When a C atom (bonded to 4 C; one of 2 alike) of intact adsorbed 2,2,6,6-tetramethyl-3,5-heptanedione (enol) on amorphous Al₂O₃ surface with OH at an areal density of 7.2 nm⁻² (0.45 nm⁻² coverage) is calculated with r²SCAN ΔSCF on r²SCAN+rVV10 geometries (remark: not checked against measurements; one small patch, and a learned potential made the glass; the surface is metastable, as it has a lower form), the core-level C 1s binding-energy shift (relative to C bonded to 4 C in gaseous Hthd, a mean over 2 such atoms) is -0.07 eV, the initial-state part of the C 1s shift (relative to C bonded to 4 C in gaseous Hthd, a mean over 2 such atoms) is 0.60 eV and the final-state (screening) part of the C 1s shift (relative to C bonded to 4 C in gaseous Hthd, a mean over 2 such atoms) is -0.67 eV.
We ran r²SCAN ΔSCF on r²SCAN+rVV10 geometries on a C atom (in a molecule with no bond to the surface; bonded to 3 H and C; one of 6 alike) of intact adsorbed Mo(NtBu)2(NMe2)2 on α-cristobalite SiO₂ (101) with a trimethylsiloxy grafting density of 2.4 nm⁻² and a surface OH density of 2.4 nm⁻² (0.61 nm⁻² coverage) (remark: not checked against measurements; one of several forms of this termination) and found that its core-level C 1s binding-energy shift (relative to C bonded to 3 H and C in gaseous Mo(NtBu)2(NMe2)2) is -0.60 eV, its initial-state part of the C 1s shift (relative to C bonded to 3 H and C in gaseous Mo(NtBu)2(NMe2)2) is -0.08 eV and its final-state (screening) part of the C 1s shift (relative to C bonded to 3 H and C in gaseous Mo(NtBu)2(NMe2)2) is -0.52 eV.